Simulation summary

[HSE06 hybrid DFT] Si dangling bond with back-bonds to two Si and one Ge near the interface between SiO2 and Si0.5Ge0.5(001) pseudomorphic to Si, 0.8 Å into the Si0.5Ge0.5 from interface 2, total charge +1, reaction: Si-H + H on an anion → bare Si + H2 (remark: one path at one site in one model; the H2 is bound to the site; this method missed its lab check): ETS relative to isolated DB⁰ + H2(g) + h⁺ at the Si0.5Ge0.5 VBM = 0.83 eV, final-state energy minus the summed energies of the lone neutral dangling bond, gas-phase H2 and a hole at the Si0.5Ge0.5 valence band edge = 0.56 eV